Calculated properties

Crystal	Case	Method	Remark	Result
bare Ru(0001)	reaction [C5H6O2]H* + HfCp(OMe)3 → [C5H6O2]Hf(C5H5)(OMe)2* + MeOH (HfCp(OMe)3 = (cyclopentadienyl)trimethoxohafnium) at a full inhibitor layer of acetylacetone (enol) (bound by Hacac → C5H7O2* + ½ H2; 2.5 per nm²), 1.57 nm² cell, gas at 10 Pa	transition-state theory on rev-vdW-DF2//r2SCAN+rVV10	not checked against measurements; with estimated vibrations	log10 of the rate constant of the reaction from the adsorbed state in s⁻¹ (250 °C) 0.4
W (110), bare	reaction SiMe(NMe2)3 → C7H20N3Si* + H* (by C-H scission; SiMe(NMe2)3 = tris(dimethylamino)(methyl)silane), 1.13 nm² cell, gas at 10 Pa	transition-state theory on optB88-vdW//r2SCAN+rVV10	r2SCAN+rVV10 missed its lab check on sticking probabilities; a lower path may exist; with estimated vibrations	log10 of the rate constant of the reaction from the adsorbed state in s⁻¹ (250 °C) 9.2
Cu2O(100) surface bearing 5.6 bridging OH groups per nm², representing the native oxide of copper	reaction Ru(PhEt)(Et-chd) → C16H21Ru* + H* (by C-H scission; Ru(PhEt)(Et-chd) = (1-ethyl-1,4-cyclohexadiene)(ethylbenzene)ruthenium), 1.43 nm² cell, gas at 10 Pa	transition-state theory on optB88-vdW//r2SCAN+rVV10	r2SCAN+rVV10 missed its lab check on sticking probabilities; a lower path may exist; crowded by its periodic images; with estimated vibrations	log10 of the rate constant of the reaction from the adsorbed state in s⁻¹ (250 °C) -2.7
amorphous SiO2 with 4.1 OH per nm²	reaction O-H* + MoF6 → O-MoF5* + HF at a full inhibitor layer of acetic acid (bound by AcOH + OH* → C2H3O2* + H2O; 3.4 per nm²), less one molecule per cell,, 1.45 nm² cell, gas at 10 Pa	transition-state theory on HSE06-D3(BJ)//r2SCAN+rVV10	not checked against measurements; one patch of a glass that a learned potential made; the slab has a lower form; with estimated vibrations	log10 of the rate constant of the reaction from the adsorbed state in s⁻¹ (400 °C) 7.1
Mo (110), bare	reaction [C4H9S]* + AlEt3 → Et* + [C4H9S]AlEt2 (AlEt3 = triethylaluminium) at a full inhibitor layer of butanethiol (bound by BuSH → C4H9S* + ½ H2; 5.9 per nm²), 1.54 nm² cell, gas at 10 Pa	transition-state theory on rev-vdW-DF2//r2SCAN+rVV10	not checked against measurements; from a constrained structure, not a true saddle; with estimated vibrations	log10 of the rate constant of the reaction from the adsorbed state in s⁻¹ (250 °C) -26.4
Cu (111), bare	reaction Hf(MeCp)2Me(OMe) → Hf(MeCp)2(OMe)* + Me* (Hf(MeCp)2Me(OMe) = methoxo(methyl)bis(methylcyclopentadienyl)hafnium) at a full inhibitor layer of acetic acid (bound by AcOH → C2H3O2* + ½ H2; 6.7 per nm²), less one molecule per cell,, 1.48 nm² cell, gas at 10 Pa	transition-state theory on rev-vdW-DF2//r2SCAN+rVV10	not checked against measurements; an unconfirmed saddle; the inhibitors move aside, over an unknown barrier; with estimated vibrations	log10 of the rate constant of the reaction from the adsorbed state in s⁻¹ (250 °C) -2.5
amorphous Al2O3 with 7.2 OH per 100 Å² of surface	reaction O-[C3H9Si]* + MoO2Cl2 → O-MoO2Cl* + [C3H9Si]Cl at a full inhibitor layer of chlorotrimethylsilane (bound by SiMe3Cl + H* → SiC3H9* + HCl; 2.7 per nm²), less one molecule per cell,, 1.11 nm² cell, gas at 10 Pa	transition-state theory on optB88-vdW//r2SCAN+rVV10	not checked against measurements; one patch of a glass that a learned potential made; the slab has a lower form; with estimated vibrations	log10 of the rate constant of the reaction from the adsorbed state in s⁻¹ (400 °C) 1.8
amorphous Si3N4 with 4.3 NH2 and 4.3 NH per nm²	reaction N-H* + SiH(NMe2)3 → N-Si(NMe2)3* + H2 (SiH(NMe2)3 = tris(dimethylamino)silane), 1.16 nm² cell, gas at 10 Pa	transition-state theory on ωB97M-V//r2SCAN+rVV10	r2SCAN+rVV10 missed its lab check on sticking probabilities; its edge-sharing tetrahedra may be unusually reactive; one patch of a glass that a learned potential made; the adsorbed and transition states count from slightly different forms of the surface; the slab has a lower form; with estimated vibrations	log10 of the rate constant of the reaction from the adsorbed state in s⁻¹ (250 °C) -6.4
amorphous HfO2 with 6.7 OH per 100 Å² of surface	reaction O-H* + Ru(C6H6)(chd) → O-Ru(chd)(C6H6·H)* (Ru(C6H6)(chd) = (benzene)(1,3-cyclohexadiene)ruthenium), 1.19 nm² cell, gas at 10 Pa	transition-state theory on optB88-vdW//r2SCAN+rVV10	r2SCAN+rVV10 missed its lab check on sticking probabilities; a lower path may exist; one patch of a glass that a learned potential made; with estimated vibrations	log10 of the rate constant of the reaction from the adsorbed state in s⁻¹ (250 °C) -5.5
bare Co(0001)	reaction HfCl4 → HfCl3* + Cl* at a full inhibitor layer of butanethiol (bound by BuSH → C4H9S* + ½ H2; 6.1 per nm²), 1.47 nm² cell, gas at 10 Pa	transition-state theory on rev-vdW-DF2//r2SCAN+rVV10	not checked against measurements; an inhibitor lifts off the surface, over an unknown barrier; from a constrained structure, not a true saddle; includes a rearrangement of the surface; with estimated vibrations	log10 of the rate constant of the reaction from the adsorbed state in s⁻¹ (250 °C) -11.8
bare TiN(100)	reaction HfCp2Cl2 → Hf(C5H5)2Cl* + Cl* (HfCp2Cl2 = dichlorobis(cyclopentadienyl)hafnium), 1.16 nm² cell, gas at 10 Pa	transition-state theory on rev-vdW-DF2//r2SCAN+rVV10	this method missed its lab check on sticking probabilities	log10 of the rate constant of the reaction from the adsorbed state in s⁻¹ (250 °C) 6.9
Si0.5Ge0.5(100)(2×1) at 1 ML H coverage (one H on each dimer atom)	reaction Si-H* + Si2H6 → Si-SiH2(SiH3)* + H2, 1.22 nm² cell, gas at 10 Pa	transition-state theory on optB88-vdW//r2SCAN+rVV10	r2SCAN+rVV10 missed its lab check on sticking probabilities; one random arrangement of the alloy; other bonds change too; with estimated vibrations	log10 of the rate constant of the reaction from the adsorbed state in s⁻¹ (250 °C) -7.0